Formula	Symmetry	Case	Method	Result
Ca2PtSi3	Fmmm	-	r2SCAN meta-GGA	incompressibility 81 GPa
Cs3PS4(101)	Pnma	-	r2SCAN meta-GGA	surface energy 0.21 J/m^2
Li2Ca4SiTe3	Pmmn	-	HSE06 hybrid DFT	computed band gap 1.34 eV
K2MgSiTe2Se2	P-421m	-	HSE06 hybrid DFT	computed band gap 2.54 eV
IrPt4Cu9Ga2 intermetallic	Cmmm	(041) facet	the study of adsorption in HSE06 (starting from r2SCAN+rVV10's structures)	carbon adsorption energy calculated with the HSE06 hybrid functional 2.78 eV
zinc zirconium tin oxide ZnZrSn5O13	C2/m	-	HSE06 hybrid DFT	computed band gap 3.17 eV
Ra2InSb2F	P42/mcm	-	r2SCAN+rVV10	shear modulus G 19.3 GPa; E 49.1 GPa
TlSi18As6	P-31m	-	r2SCAN meta-GGA	shear modulus G 21 GPa; E 52 GPa
TiSiS	P4/nmm	-	r2SCAN+rVV10	cell volume per atom 14.8 Å3/atom
nickel platinum nitride Ni3PtN	Pm-3m	(310) facet	r2SCAN meta-GGA	E_vac − EF 4.87 eV
KBaRh3PtBi4(010)	P-1	-	r2SCAN+rVV10	E_vac − EF 3.72 eV
Zr2Be17 intermetallic	R-3m	(21-31) facet	r2SCAN+rVV10	surface energy 2.97 J/m^2
lanthanum tin carbide La6Sn2C	Fm-3m	-	r2SCAN meta-GGA	incompressibility 43 GPa
lanthanum nickel carbide La2NiC	Cmcm	-	DFT-LDA	incompressibility 82 GPa
La2NiGaO6	P21/c	-	r2SCAN+U	ρ_calc 7.15 g/cc; energy relative to competing phases 31 meV per atom
sodium tantalum gallium phosphide Na10TaGaP6	P21	-	r2SCAN meta-GGA	computed band gap 1.68 eV
HfSbN(0001)	R-3m	-	r2SCAN meta-GGA	E_vac − EF 5.43 eV
Mg6O5(O2)	P4/mmm	-	r2SCAN meta-GGA	cell volume per atom 9.6 Å3/atom
La6Mg5Be7P6N24	P1	-	HSE06 hybrid DFT	cell volume per atom 11.2 Å3/atom
barium bismuth oxide Ba3BiO5	P4/m	-	r2SCAN+rVV10	formation energy from the elements -2.38 eV atom⁻¹
Na2La2Th5 intermetallic	P-3m1	-	r2SCAN+rVV10	computed band gap 0.00 eV
cesium sodium indium telluride CsNa3In4Te8	Pccm	-	r2SCAN+rVV10	shear modulus G 10 GPa; E 27 GPa
CaSi2B2O8(1-10)	P-1	-	r2SCAN meta-GGA	surface energy 0.64 J/m^2
Li10ZnGeSi4Te4Se12	C2	-	the study of doping limits (r2SCAN+rVV10, against HSE06's band edges)	p-type doping limit above the VBM 1.02 eV; depth of the n-type pinning level below the bottom of the conduction band 0.95 eV; min(n-type doping limit below CBM, p-type doping limit above VBM) 0.95 eV